First-principles data

r²SCAN+rVV10 predicts that NMe3 adsorbed on amorphous SiO2 with 2.1 OSiMe3 and 2.1 OH per nm² (coverage 0.69 per nm², intact) (remark: one small patch, and a learned potential made the glass; the surface is metastable, as it has a lower form) has a minimum non-bonding separation of adsorbate H from surface Si of 3.06 Å.
r2SCAN meta-GGA predicts that Lu-doped wurtzite AlN with Lu on 8.33% of cation sites (biaxially strained (+1%) (0001) film, single Al44Lu4N48 SQS, coherent polarization reversal through the layered hexagonal phase) (remark: the same calculation in r2SCAN+rVV10 missed its lab check; real films switch at far lower fields) has an intrinsic switching field from the maximum slope of the energy path, forward of 31.8 MV/cm and an ideal coercive field from the steepest point of the switching energy profile, backward of 31.7 MV/cm.
r2SCAN meta-GGA gives an O atom (bonded to 2 In and 1 Zn; 3.81 Å from the defect) at an O vacancy holding one H (charge -1; as H on metal; the missing O was bonded to 2 In, 1 Ga and 1 Zn; nearest metals Zn at 1.8 Å, Ga at 1.9 Å, In at 2.0 Å, In at 2.6 Å and In at 3.8 Å) in amorphous InGaZnO4 of low density (5.24 g/cm³) (remark: not checked against measurements; a learned potential made the glass; it may ionize in a larger cell; metals trap two of the electrons, and in HSE06 such forms are almost never as stable as charge +1; without the cell's charged background, about 0.2 eV higher per unit of positive charge; with the core hole its sign may differ) an initial-state chemical shift of the O 1s binding energy from its mean in the defect-free film of -0.15 eV and an initial-state O 1s core-level shift (CLS) from the same atom's binding energy in the pristine structure of 0.05 eV.
r²SCAN on r²SCAN+rVV10 geometries predicts that a free-standing Hf0.5Zr0.5O2 slab (parent phase: polar orthorhombic Pca21, orientation: (001), cation layers: 4) (polarization along the c axis, alternating Hf/Zr layers, OH⁻ added to the positive side and H⁺ to the negative side, 1 of each per 26 Å² surface cell) (remark: not checked against measurements; sensitive to the arrangement of H) has a vacuum level on the side the polarization points toward minus that on the opposite side of 0.05 eV.
rev-vdW-DF2 gives the Ta_Si defect in the topmost plane of the Si-terminated (110) surface of Mo3Si (remark: this method missed its lab check on pure metals) an E_sub (Ta replacing Si, solid Ta and Si as references) of 2.33 eV and a segregation energy relative to the equivalent site 3.2 Å below the surface (negative if this site is favored) of 0.65 eV.
one-shot HSE06 on r²SCAN+rVV10 orbitals and geometries gives an unsupported 8-cation-layer ZrO2 (111) slab cleaved from the centrosymmetric orthorhombic Pbcn phase (pristine surface, indexed using lattice parameters 5.0, 5.6 and 5.2 Å) (remark: not checked against measurements; the Pbcn crystal isn't quite a minimum; it may have no barrier to the lower form; only metastable; the k-mesh can miss a band edge) an electron affinity from the bulk CBM, averaged over both surfaces of 1.94 eV.
ωB97X-D3(BJ) gives SiH2I2 + SiH4 → SiH3SiHI2 + H2 (silylation, gas phase) a 298 K reaction entropy at 1 bar of -11.7 J/(mol K) and a zero-point energy correction to the reaction enthalpy of -11.2 kJ mol⁻¹.
DD-PBE0 gives F on O's site in amorphous In-Zn oxide (In:Zn = 5:1) (at an O site originally bonded to In at 2.10 Å, In at 2.11 Å, In at 2.15 Å, Fermi level at the conduction band minimum, against ½F2 and ½O2) (remark: a learned potential made the glass; not checked against measurements; one site in one model; may include the glass's own relaxation) a formation energy of the defect in the +1 charge state of -1.33 eV.
rev-vdW-DF2 gives a bilayer of α-In2Se3 (fourfold side down) on α-In2Se3 (fourfold side up) midway between AcBbA BcCaB and AcBbA CaAbC stacking (under +4% biaxial strain, stacking listed bottom to top, anions in uppercase) (remark: not checked against measurements; sensitive to the choice of valence shells) a relative stacking energy ΔE (reference: AcBbA BcCaB) of 27.43 meV per unit cell and an interlayer spacing d (between the facing atomic planes) of 3.112 Å.
r²SCAN+rVV10//rev-vdW-DF2 gives the reaction CF2C(O)CC(CF3)O* → CF3C(O)CC(CF)O* + F* on Al-terminated θ-CuAl2(001) (remark: not checked against measurements; the surface itself rearranges) a reaction energy with each species adsorbed separately of -1.84 eV.
CCSD(T)//ωB97X-D3(BJ) predicts that gaseous PtOF2 (name: difluorooxoplatinum) (remark: not checked against measurements) has an IE_v of 11.66 eV, an adiabatic ionization energy of 10.84 eV, a VEA of 3.33 eV, an adiabatic electron affinity of 3.95 eV and a vertical detachment energy (VDE) of the anion of 4.25 eV.
HSE06 ΔSCF on r²SCAN+rVV10 geometries gives an O atom (in C3H8AlO2; bonded to H and Al) of the adsorbed product of the step O-AlMe(OiPr)* + H2O → O-Al(OH)(OiPr)* + CH4 (earlier: AlMe2(OiPr) monomer binds at O-H and loses Me as CH4) on hydroxylated α-Al2O3(0001) surface with 15.3 bridging OH groups per nm² (adsorbate coverage of 0.73 per nm²) (remark: its lab check passed, but had no case like this; the product may have lower forms) an O 1s core ionization energy (relative to the vacuum level of the surface with no adsorbate, calibrated using one experimental peak) of 535.25 eV and an O 1s core-level shift with respect to the substrate line of 1.09 eV.
r²SCAN+rVV10//rev-vdW-DF2 predicts that the gas-to-solid reaction forming one Mo(s) from MoOCl3(g) and 3/2 H2(g), with 1/2 O2(g) and 3 HCl(g) as by-products (remark: this method missed its lab check, putting depositions too far uphill) has an electronic contribution to the reaction energy of 2.96 eV, a ΔG at 200 °C with each gas at 1 bar of 2.45 eV, a ΔG at 300 °C with each gas at 1 bar of 2.34 eV and a ΔG at 400 °C with each gas at 1 bar of 2.24 eV.
r²SCAN+rVV10 gives the reaction CH3* → CH3(g) (desorption of a radical) at a surface Ga atom on H/GaN(0001), with the reaction site excluded from the H coverage (H-covered to 0.75 monolayer, next to an H-covered Ga, 1.05 nm² periodic surface cell) a length of the Ga-C bond before it breaks of 1.96 Å.
r²SCAN+rVV10 gives a free-standing (112) slab of tetragonal (P42/nmc) HfO2 with 8 cation layers (reference cell for hkl: 3.6 × 3.6 × 5.2 Å, adsorbate loading per face: 3 HF per 36 Å²) (remark: not checked against measurements; it may have no barrier to the lower form; only metastable) a mean bond length in cation plane 1 from each surface, averaged over both sides of 2.090 Å, a mean bond length in cation plane 2 from each surface, averaged over both sides of 2.099 Å, a mean bond length in cation plane 3 from each surface, averaged over both sides of 2.132 Å and a mean bond length in cation plane 4 from each surface, averaged over both sides of 2.127 Å.
r²SCAN+rVV10//rev-vdW-DF2 gives SiH3SiHSiH3* dissociation to SiH3SiH* + SiH3* over the Ru/Si-terminated CsCl-type RuSi(110) slab (remark: the same calculation in rev-vdW-DF2 missed its lab check; a bond is so stretched that an adsorbate may be little more than its pieces; the surface itself rearranges; only an estimate, as no saddle converged) an activation energy from the adsorbed reactant of 0.70 eV.
r2SCAN meta-GGA predicts that La-doped wurtzite Al0.75Sc0.25N with La on 8.33% of cation sites ((0001) layer biaxially strained by +3%, one quasi-random Al32Sc12La4N48 structure, one polar domain) (remark: not checked against measurements) has a stiffness matrix element C11 of 241 GPa, a stiffness matrix element C12 of 112 GPa, a stiffness matrix element C13 of 115 GPa, a stiffness matrix element C33 of 179 GPa and a stiffness matrix element C44 of 97 GPa.
r²SCAN+rVV10 predicts that the etch step (*N)2(*NH)SiF + NH3(g) → (*N)2SiF(NH2)···*NH2 (NH3 adding across the Si-N back bond (to *NH)) on β-Si3N4(0001) with 6.0 NH2 and 6.0 NH per nm² (1.50 nm² cell) has a highest occupied level of the slab relative to the vacuum level before reaction of -4.42 eV, an E_LUMO (slab, before reaction, vs. vacuum) of -0.56 eV and a difference in outward supercell dipole between the transition state and the starting surface (TS minus surface) of 0.17 e Å.
RPBE//rev-vdW-DF2 gives the reaction HfI3* → HfI2* + I* on Si-terminated HfSi(210) (axes b < c < a) (remark: this method puts whole depositions too far uphill) a reaction energy with each species adsorbed separately of 0.38 eV.
r2SCAN meta-GGA predicts that vacancy-assisted diffusion of substitutional Fe on La sites in hexagonal La2O3 in #164 (path: the lowest for long-range travel within one plane, charge -3) (remark: not checked against measurements) has an activation energy for migration of 1.49 eV.
r²SCAN with HSE06 band edges predicts that a substitutional Cl impurity at the O site in rhombohedral TiBaO3 (atoms exchanged with reservoirs of the pure elements) (remark: not checked against measurements) has a formation energy with the Fermi level at midgap of 2.02 eV and a lowest-formation-energy charge state at midgap of 1 e.
ωB97M-V//r²SCAN+rVV10 gives O3 adsorbed on the hydroxylated anatase TiO2 (001) surface (4.7 terminal OH nm⁻²) (molecular adsorption, coverage 0.78 nm⁻²) (remark: not checked against measurements; the real surface's reconstruction is left out) an adsorption energy (negative if bound) of -0.29 eV.
harmonic transition-state theory on rev-vdW-DF2 gives the reaction CH3NH2* → CH2NH2* + H* on Mo/N-terminated β-Mo2N(001) (remark: this method missed its lab check on barriers) a base-10 logarithm of the forward reaction rate constant in s⁻¹ at 200 °C of 4.9, a base-10 logarithm of the forward reaction rate constant in s⁻¹ at 300 °C of 6.1, a base-10 logarithm of the forward reaction rate constant in s⁻¹ at 400 °C of 7.0 and a log10 of the reaction probability per gas-surface collision at 300 °C of 0.0.
LC-ωPBE-D3(BJ)/SMD//B3LYP-D4 predicts that the aqueous reaction Si(OCH3)(OSiH3)3 + HF → SiF(OCH3)(OSiH3)2 + SiH3(OH) (undissociated molecules at 1 mol/L in pure water, no explicit solvent) (remark: checked against only a few measurements; the continuum hydrates HF too weakly) has a Gibbs free energy of reaction at 25 °C of -23.4 kJ mol⁻¹.